Formula  Symmetry  experiment  Theory  Formation energy per atom [eV/atom]
MgTiAuZn  F-43m, cubic  -  r2SCAN  -0.34
P2H4I3  C2/c, monoclinic  -  r2SCAN+rVV10  -0.03
Bi2FeAlO6  R3, rhombohedral  -  r2SCAN+U  -1.93
NiFeSe4  C2/m, monoclinic  -  r2SCAN+rVV10  -0.29
Zr2Ni2Sn  P4/mbm, tetragonal  -  r2SCAN  -0.59
Ca(OH)2  P21/c, monoclinic  Ca(OH)2 (P-3m1): formation enthalpy -986.09 kJ/mol (single crystal, 298.15 K, solution calorimetry)  r2SCAN  -2.00
CsIn4Cl5  C2/m, monoclinic  -  r2SCAN+rVV10  -1.19
Ag5PSe6  C2/m, monoclinic  -  r2SCAN  -0.05